First-principles data

MgCdO2 (space group R-3m) by DD-r2SCANH with spin-orbit coupling → bandgap difference (lowest direct − fundamental, DD-r2SCANH) 0.49 eV